First-principles data

With rev-vdW-DF2, we obtain for atomic chlorine on the Si-terminated (011) face of PtSi (axes b < a < c) (surface cell area 1.58 nm²) (remark: the surface itself rearranges) a work function for an areal density of 10.1 adsorbates per nm² of 5.77 eV and an average Bader charge per adsorbate at a coverage of 10.1 nm⁻² of -0.63 e.

Calculations on CaNi2P2 in No. 139 (r2SCAN lattice parameters and atomic positions) with DFT-r2SCAN yield a Sharvin conductance per unit area through the (001) plane of 0.666 ×10¹⁵ S/m², a Sharvin conductance per unit area through the (100) plane of 0.573 ×10¹⁵ S/m², a Sharvin conductance per unit area through the (110) plane of 0.570 ×10¹⁵ S/m², a Sharvin conductance per unit area through the (101) plane of 0.593 ×10¹⁵ S/m² and a Sharvin conductance per unit area through the (111) plane of 0.575 ×10¹⁵ S/m².

With CCSD(T)//PBE0-D3(BJ), we obtain for the gas-phase reaction SiH2(NCMe) → SiH2 + MeCN (NCMe: acetonitrile) (remark: not checked against measurements) a bond dissociation energy at 298 K (as an enthalpy) of 78.8 kJ mol⁻¹.

With harmonic transition-state theory on rev-vdW-DF2, we obtain for scission of surface-bound RuH(PF2)(PF3)2 into surface-bound RuH(PF2)(PF3) and PF3 on Ru(0001) (remark: this method missed its lab check on barriers; an earlier saddle may be higher) a log10 of the forward rate constant in s⁻¹ at 200 °C of 6.4, a log10 of the forward rate constant in s⁻¹ at 300 °C of 7.5, a log10 of the forward rate constant in s⁻¹ at 400 °C of 8.3 and a log10(k_rev/s⁻¹) at 300 °C, per site at unit coverages of 6.7.

Calculations on the gas-phase reaction SiH3(NHtBu) → SiH3 + NHtBu with ωB97M(2)//PBE0-D3(BJ) (remark: not checked against measurements) yield a bond dissociation energy at 298 K (as an enthalpy) of 408.5 kJ mol⁻¹.

Calculations on Rb3Au7 in No. 65 (r2SCAN-relaxed structure, a < c < b) with LAK yield a Sharvin conductance per unit area through the (111) plane of 0.220 ×10¹⁵ S/m².

Calculations on the reaction [C6H6N]H* + Hf(NMe2)4 → [C6H6N]Hf(NMe2)3* + HNMe2 (Hf(NMe2)4 = tetrakis(dimethylamido)hafnium) at a full inhibitor layer of aniline (bound by aniline → aniline*; 1.8 per nm²) on Pt(111) (clean surface) (1.67 nm² supercell) with r²SCAN+rVV10 (remark: not checked against measurements) yield a ΔE_TS (vs. separated reactants) of -0.57 eV, an energy barrier with respect to the adsorbed state of 0.69 eV, a ΔE_rxn (separated reactants → adsorbed products) of -1.57 eV and a ΔE_r for non-interacting reactants going to non-interacting products of -0.52 eV.

Calculations on a Ga atom (neighbours O at 1.84, 1.84 and 1.86 Å; H at 1.63 Å; nearest metal In at 3.04 Å; 1.63 Å from the defect) at an O vacancy holding two H (charge 0; as two H on metals; the missing O was bonded to 2 In, 1 Ga and 1 Zn; nearest metals Ga at 1.7 Å, Zn at 2.1 Å, In at 2.5 Å, In at 2.8 Å and Ga at 2.9 Å) in low-density amorphous InGaZnO4 (5.53 g/cm³) with r²SCAN ΔSCF (remark: not checked against measurements; a learned potential made the glass) yield a core-electron binding energy shift ΔCEBE of Ga 2p from the Ga mean in the defect-free film of 0.45 eV.